{"formula": "thermal ALD of Ru on Ru(10-11) from alternating pulses of (η5-C5H5)Ru(CO)2(C2H5) and CH3OH", "case": "doses: 10 Pa for 2 s then 100 Pa for 10 s, with 5 s purges", "xc": "a mean-field microkinetic model on rev-vdW-DF2 (worse than guessing on published processes)", "remark": "this model missed its lab check; the model has no sink for the precursor's carbon, so any that stays limits growth; no growth of Ru, with solid C favoured; that may be false, as this functional puts deposition too far uphill", "net Ru growth per cycle (100 °C) [atoms/nm²]": 0.00, "net Ru growth per cycle (200 °C) [atoms/nm²]": 0.00, "net Ru growth per cycle (300 °C) [atoms/nm²]": 0.00, "net Ru growth per cycle (400 °C) [atoms/nm²]": 0.00}